DFT results

When the reaction Ru(EtCp)2 → Ru(EtCp)* + EtCp* (Ru(EtCp)2 = bis(ethylcyclopentadienyl)ruthenium) at a full inhibitor layer of butanal (bound by butanal → C4H7O* + ½ H2; 4.0 per nm²) on bare W(110) slab (1.48 nm² cell, gas at 10 Pa) is calculated with transition-state theory on rev-vdW-DF2//r²SCAN+rVV10 (remark: not checked against measurements; from a constrained structure, not a true saddle; the final products' energy is unknown; the inhibitors move aside, over an unknown barrier; with estimated vibrations), the log10 of net reaction events per site per second at 150 °C, disregarding competing reactions is -61.8, the log10 of net reaction events per site per second at 250 °C, disregarding competing reactions is -50.3 and the log10 of net reaction events per site per second at 350 °C, disregarding competing reactions is -42.5.
When the reaction [C2H3O2]* + Hf(MeCp)2Me2 → Me* + [C2H3O2]Hf(MeCp)2Me (Hf(MeCp)2Me2 = dimethylbis(methylcyclopentadienyl)hafnium) at a full inhibitor layer of acetic acid (bound by AcOH + NH2* → C2H3O2* + NH3; 4.3 per nm²), less one molecule per cell, on a-Si3N4 with 4.3 NH2/nm² and 4.3 NH/nm² (1.16 nm² cell, gas at 10 Pa) is calculated with transition-state theory on optB88-vdW//r²SCAN+rVV10 (remark: not checked against measurements; crowded by its periodic images; from a constrained structure, not a true saddle; its edge-sharing tetrahedra may be unusually reactive; one patch of a glass that a learned potential made; the slab has a lower form; with estimated vibrations), the log10 of net reaction events per site per second at 150 °C, disregarding competing reactions is -10.1, the log10 of net reaction events per site per second at 250 °C, disregarding competing reactions is -8.6 and the log10 of net reaction events per site per second at 350 °C, disregarding competing reactions is -7.6.
When the reaction SiH2(NEt2)2 → C8H21N2Si* + H* (by C-H scission; SiH2(NEt2)2 = bis(diethylamino)silane) at a full inhibitor layer of (dimethylamino)trimethylsilane (bound by SiMe3(NMe2) → SiC5H14N* + ½ H2; 2.0 per nm²) on bare Mo(110) slab (1.54 nm² cell, gas at 10 Pa) is calculated with transition-state theory on optB88-vdW//r²SCAN+rVV10 (remark: not checked against measurements; assumes that the H is carried off; the inhibitors move aside, over an unknown barrier; with estimated vibrations), the log10 of net reaction events per site per second at 150 °C, disregarding competing reactions is -6.2, the log10 of net reaction events per site per second at 250 °C, disregarding competing reactions is -5.6 and the log10 of net reaction events per site per second at 350 °C, disregarding competing reactions is -5.2.
We ran transition-state theory on rev-vdW-DF2//r²SCAN+rVV10 on the reaction MoO2Cl2 → MoOCl2* + O* at a full inhibitor layer of 3-hexyne (bound by hexyne → C6H9* + H*; 2.6 per nm²) on clean TiSi2(001) with the C54 structure (1.57 nm² cell, gas at 10 Pa) (remark: not checked against measurements; from a constrained structure, not a true saddle; its electronic state is in doubt; the product can fall back, so it assumes a further step that takes 1 s; the slab has a lower form; with estimated vibrations) and found that its log10 of net reaction events per site per second at 250 °C, disregarding competing reactions is -7.9, its log10 of net reaction events per site per second at 400 °C, disregarding competing reactions is -5.9 and its log10 of net reaction events per site per second at 550 °C, disregarding competing reactions is -4.6.
When the reaction [CH3O]* + Ru(EtCp)2 → EtCp* + [CH3O]Ru(EtCp)* (Ru(EtCp)2 = bis(ethylcyclopentadienyl)ruthenium) at a full inhibitor layer of trimethoxy(phenyl)silane (bound by SiPh(OMe)3 → SiC8H11O2* + CH3O*; 1.1 per nm²), less one molecule per cell, on bare TiN(100) (1.78 nm² cell, gas at 10 Pa) is calculated with transition-state theory on optB88-vdW//r²SCAN+rVV10 (remark: not checked against measurements; an unconfirmed saddle; its electronic state is in doubt; the product can fall back, so it assumes a further step that takes 1 s; the separated products may be too high; with estimated vibrations), the log10 of net reaction events per site per second at 150 °C, disregarding competing reactions is -18.0, the log10 of net reaction events per site per second at 250 °C, disregarding competing reactions is -16.4 and the log10 of net reaction events per site per second at 350 °C, disregarding competing reactions is -16.0.
When the reaction Mo(PhEt)2 → Mo(PhEt)* + PhEt (Mo(PhEt)2 = bis(ethylbenzene)molybdenum) on methyl-terminated amorphous SiO2 with residual OH (2.8 Si-CH3 and 1.4 OH per nm²), a model of SiOCH (1.45 nm² cell, gas at 10 Pa) is calculated with transition-state theory on optB88-vdW//r²SCAN+rVV10 (remark: r2SCAN+rVV10 missed its lab check on sticking probabilities; a higher saddle may lie on the way; a lower path may exist; an approximate top, which may be no true saddle; one patch of a glass that a learned potential made; the saddle covers only part of the step; the saddle may be that of another motion; the slab may have a lower form; with estimated vibrations), the log10 of net reaction events per site per second at 150 °C, disregarding competing reactions is -22.7, the log10 of net reaction events per site per second at 250 °C, disregarding competing reactions is -18.1, the log10 of net reaction events per site per second at 350 °C, disregarding competing reactions is -15.0 and the log10 of net reaction events per site per second at 450 °C, disregarding competing reactions is -12.7.
We ran transition-state theory on ωB97M-V//r²SCAN+rVV10 on the reaction [C4H9O3P]H* + HfCp(NMe2)3 → [C4H9O3P]Hf(C5H5)(NMe2)2* + HNMe2 (HfCp(NMe2)3 = (cyclopentadienyl)tris(dimethylamido)hafnium) at a full inhibitor layer of butylphosphonic acid (bound by BuPO3H2 + OH* → PC4H10O3* + H2O; 3.3 per nm²), less one molecule per cell, on amorphous HfO2 with 6.7 OH per nm² (1.19 nm² cell, gas at 10 Pa) (remark: not checked against measurements; from a constrained structure, not a true saddle; one patch of a glass that a learned potential made; with estimated vibrations) and found that its log10 of net reaction events per site per second at 150 °C, disregarding competing reactions is 3.0, its log10 of net reaction events per site per second at 250 °C, disregarding competing reactions is 1.1 and its log10 of net reaction events per site per second at 350 °C, disregarding competing reactions is -0.2.
When the reaction Si2Cl6 → Si2Cl5* + Cl* on bare Cu(111) slab (0.88 nm² cell, gas at 10 Pa) is calculated with transition-state theory on rev-vdW-DF2//r²SCAN+rVV10 (remark: this method missed its lab check on sticking probabilities; a lower, reacted state exists), the log10 of net reaction events per site per second at 150 °C, disregarding competing reactions is -4.2, the log10 of net reaction events per site per second at 250 °C, disregarding competing reactions is -3.4, the log10 of net reaction events per site per second at 350 °C, disregarding competing reactions is -2.9 and the log10 of net reaction events per site per second at 450 °C, disregarding competing reactions is -3.3.
When the reaction Ru(chd)(CO)3 → C9H7O3Ru* + H* (by C-H scission; Ru(chd)(CO)3 = tricarbonyl(1,3-cyclohexadiene)ruthenium) at a full inhibitor layer of butanal (bound by butanal → C4H7O* + ½ H2; 3.8 per nm²), less one molecule per cell, on bare Ru(0001) slab (1.57 nm² cell, gas at 10 Pa) is calculated with transition-state theory on rev-vdW-DF2//r²SCAN+rVV10 (remark: not checked against measurements; an unconfirmed saddle; assumes that the H is carried off; the inhibitors move aside, over an unknown barrier; with estimated vibrations), the log10 of net reaction events per site per second at 150 °C, disregarding competing reactions is -4.3, the log10 of net reaction events per site per second at 250 °C, disregarding competing reactions is -4.2 and the log10 of net reaction events per site per second at 350 °C, disregarding competing reactions is -4.1.
We ran transition-state theory on r²SCAN+rVV10 on the reaction [C4H12NSi]* + Mo(CO)6 → [C4H12NSi]Mo(CO)5* + CO at a full inhibitor layer of bis(dimethylamino)dimethylsilane (bound by SiMe2(NMe2)2 + H* → SiC4H12N* + C2H7N; 1.8 per nm²) on amorphous Al2O3 with 7.2 OH per nm² (1.11 nm² cell, gas at 10 Pa) (remark: not checked against measurements; an unconfirmed saddle; one patch of a glass that a learned potential made; the slab has a lower form; with estimated vibrations) and found that its log10 of net reaction events per site per second at 150 °C, disregarding competing reactions is -17.8, its log10 of net reaction events per site per second at 250 °C, disregarding competing reactions is -14.6 and its log10 of net reaction events per site per second at 350 °C, disregarding competing reactions is -12.4.
We ran transition-state theory on r²SCAN+rVV10 on the reaction Ru(tmm)(CO)3 → Ru(tmm)(CO)2* + CO (Ru(tmm)(CO)3 = tricarbonyl(trimethylenemethane)ruthenium) at a full inhibitor layer of aniline (bound by aniline + OH* → C6H6N* + H2O; 2.3 per nm²), less one molecule per cell, on hydroxylated (-111) surface of monoclinic ZrO2, with 4.5 bridging OH groups per nm² (1.33 nm² cell, gas at 10 Pa) (remark: not checked against measurements; an unconfirmed saddle; with estimated vibrations) and found that its log10 of net reaction events per site per second at 150 °C, disregarding competing reactions is -11.1, its log10 of net reaction events per site per second at 250 °C, disregarding competing reactions is -8.9 and its log10 of net reaction events per site per second at 350 °C, disregarding competing reactions is -7.5.
When the reaction PH2(tBu) → PH2* + tBu* (opening one of the surface's Si-Si bonds; PH2(tBu) = (tert-butyl)phosphine) on silicon (100) surface, 2×1 dimer reconstruction, with one hydrogen atom on each dimer atom (1.18 nm² cell, gas at 10 Pa) is calculated with transition-state theory on HSE06-D3(BJ)//r²SCAN+rVV10 (remark: r2SCAN+rVV10 missed its lab check on sticking probabilities; with estimated vibrations), the log10 of net reaction events per site per second at 150 °C, disregarding competing reactions is -20.7, the log10 of net reaction events per site per second at 250 °C, disregarding competing reactions is -16.7, the log10 of net reaction events per site per second at 350 °C, disregarding competing reactions is -14.0 and the log10 of net reaction events per site per second at 450 °C, disregarding competing reactions is -12.1.
We ran transition-state theory on ωB97M-V//r²SCAN+rVV10 on the reaction C6H6N* + H2O → aniline + OH* at a full inhibitor layer of aniline (bound by aniline + OH* → C6H6N* + H2O; 3.9 per nm²) on amorphous Ta2O5 with 4.7 OH per nm² (1.27 nm² cell, gas at 10 Pa) (remark: r2SCAN+rVV10 missed its lab check on layers' densities and losses; one patch of a glass that a learned potential made; the loss may only thin the layer; the slab has a lower form) and found that its log10 of net reaction events per site per second at 150 °C, disregarding competing reactions is 1.0, its log10 of net reaction events per site per second at 250 °C, disregarding competing reactions is 3.1, its log10 of net reaction events per site per second at 350 °C, disregarding competing reactions is 2.8 and its log10 of net reaction events per site per second at 450 °C, disregarding competing reactions is 2.5.
When the reaction O-[C3H9Si]* + MoO2Cl2 → O-MoO2Cl* + [C3H9Si]Cl at a full inhibitor layer of (dimethylamino)trimethylsilane (bound by SiMe3(NMe2) + H* → SiC3H9* + C2H7N; 3.4 per nm²) on amorphous InGaZnO4 with 6.9 OH per nm² (1.16 nm² cell, gas at 10 Pa) is calculated with transition-state theory on r²SCAN+rVV10 (remark: not checked against measurements; one patch of a glass that a learned potential made; the slab has a lower form; with estimated vibrations), the log10 of net reaction events per site per second at 250 °C, disregarding competing reactions is -19.6, the log10 of net reaction events per site per second at 400 °C, disregarding competing reactions is -15.8 and the log10 of net reaction events per site per second at 550 °C, disregarding competing reactions is -13.3.